At the ωB97M-V//r²SCAN+rVV10 level, H2O adsorbed on a full inhibitor layer of butyltrihydroxysilane (bound by Si(nBu)(OH)3 + OH* → SiC4H11O3* + H2O; 4.2 per nm²) on a-HfO2 with an OH site density of 6.7 sites/nm² (supercell area of 1.19 nm²) (remark: r2SCAN+rVV10 missed its lab check on layers' densities and losses; one patch of a glass that a learned potential made; the reference surface relaxed to a lower form) shows a molecular adsorption energy (negative if bound) of -0.85 eV.